Simulation summary

Within r²SCAN, the (202̄1) surface plane of Co₃Mn₂Th [P6/mmm] is found to have a work function of 3.62 eV.
The (310) surface plane of W₈Ti₇ [P4₂/mnm] was studied in r²SCAN, where its work function equals 4.08 eV.